{"formula": "wurtzite zinc oxide", "sg": "P63mc", "case": "Zn vacancy adjacent to Mg substituting for Zn, charge +1, spin 3/2, about Cs symmetry, nucleus: Zn with 4 O at 1.94 to 2.01 Å, 3.97 Å from the atom with the most spin, mean of 2 alike", "xc": "r2SCAN on HSE06 geometries", "remark": "the isotropic part lacks core polarization", "⁶⁷Zn isotropic hyperfine interaction A_iso [MHz]": -6.59, "⁶⁷Zn dipolar hyperfine coupling T (A∥ = a_iso + 2T) [MHz]": -0.66}
{"formula": "InGaZnO4 (IGZO)", "sg": "P2/m", "case": "Zn on the In site, Ga and Zn ordered in rows, charge +1, spin 1, on the In site with 6 O at a mean 2.19 Å, about Cs symmetry, nucleus: Zn with 6 O at 2.05 to 2.24 Å, part of the defect, 2.09 Å from the atom with the most spin", "xc": "PBEsol on HSE06 geometries", "remark": "the isotropic part lacks core polarization", "⁶⁷Zn isotropic hyperfine interaction A_iso [MHz]": -20.8, "⁶⁷Zn dipolar hyperfine coupling T (A∥ = a_iso + 2T) [MHz]": -5.26}